DFT results

LDA on r²SCAN+rVV10 geometries gives a shorted metal-ferroelectric-metal structure of Pca2_1 Hf0.5Zr0.5O2(001) with Ti-terminated TiN(111) as top and bottom electrodes (8-cation-plane film, ordered alloy, TiN (rock salt) strained in-plane to the film, abrupt interfaces, single domain, P referenced to cubic fluorite, Mo replacing the metal in the electrode's interfacial plane at the top interface, P pointing away from the top interface) (remark: not checked against measurements; the film became distorted at an interface; the reference film became distorted at an interface) a shift of the top interface's electron barrier from the unmodified interface's of 0.34 eV.